Simulation summary

When the band of the symmetric C-H stretch of CH2 bonded to C and Mo (one mode per cell) at the reacting site after the step O-MoCl4* + AlEt3 → O-MoEtCl3* + AlEt2Cl (earlier: MoCl5 binds at O-H and loses Cl as HCl) on alpha-cristobalite SiO2 (101) surface carrying 4.9 × 10¹⁴ single silanols/cm² (simulation cell of 1.6 nm²) is calculated with r2SCAN+rVV10 (remark: such values missed their lab check in r2SCAN+rVV10; the product may have lower forms), the vibrational frequency in the harmonic approximation is 3052 cm⁻¹, the anharmonic frequency (Morse estimate) is 2923 cm⁻¹ and the harmonic frequency with H replaced by D is 2213 cm⁻¹.